First-principles data

[GGA-PBEsol] TaAgNiCu intermetallic (No. 119): volume = 14 Å³/atom
[BEEF-vdW] Cu2CdSiS2Te2 (C2), -2% uniaxial strain along [001]: volume = 24 Å³/atom